{"compound": "θ-Al2O3", "system": "N substituting for O complexed with an O vacancy defect (NO–VO), charge 0, spin 1/2, on the O site with 3 Al at a mean 1.83 Å and the O site with 4 Al at a mean 1.93 Å, about Cs symmetry, nucleus: Al with 3 O at 1.75 to 1.78 Å, with the most spin", "method": "HSE06", "remark": "this charge is never the stable one; the isotropic part lacks core polarization", "²⁷Al isotropic hyperfine coupling constant [MHz]": 593, "²⁷Al dipolar hyperfine coupling b (A∥ = a_iso + 2b) [MHz]": 32.9}
{"compound": "AlN", "system": "Sc substituting for Al complexed with Y substituting for Al (ScAl–YAl), charge -1, spin 1/2, about C1 symmetry, nucleus: Al with 4 N at 1.86 to 1.93 Å, 3.04 Å from the atom with the most spin", "method": "PBEsol on HSE06 geometries", "remark": "the isotropic part lacks core polarization", "²⁷Al isotropic hyperfine coupling constant [MHz]": 23.9, "²⁷Al dipolar hyperfine coupling b (A∥ = a_iso + 2b) [MHz]": 6.22}